DFT-r2SCAN run on monoclinic Ca3MgCu (space group P2_1/m) finished: 11 component of the elastic stiffness tensor in Voigt notation = 32.6 GPa, 12 component of the elastic stiffness tensor in Voigt notation = 26.2 GPa, 13 component of the elastic stiffness tensor in Voigt notation = 16.6 GPa, 22 component of the elastic stiffness tensor in Voigt notation = 30.6 GPa, 23 component of the elastic stiffness tensor in Voigt notation = 23.1 GPa, 33 component of the elastic stiffness tensor in Voigt notation = 36.0 GPa